First-principles data

## α-Al2O3 in R-3c, C on Al's site next to a vacancy of Al, charge +1, spin 3/2, about C1 symmetry, nucleus: Al with 6 O at 1.89 to 1.95 Å, part of the defect, 3.71 Å from the atom with the most spin
PBEsol on HSE06 geometries results
remark: a state with opposed spins is lower; the ground state is unsure; the isotropic part lacks core polarization
²⁷Al isotropic hyperfine coupling constant: -0.23 MHz
axial part b of the aluminum-27 hyperfine interaction (A∥ = A_iso + 2b): 0.15 MHz

## AlN, nearest-neighbor V_N–C_N pair, charge +3, spin 1/2, about Cs symmetry, nucleus: Al with 3 N at 1.88 to 1.89 Å and 1 C at 1.93 Å, 1.93 Å from the atom with the most spin
r2SCAN on HSE06 geometries results
remark: the isotropic part lacks core polarization
²⁷Al isotropic hyperfine coupling constant: -27.4 MHz
axial part b of the aluminum-27 hyperfine interaction (A∥ = A_iso + 2b): -0.14 MHz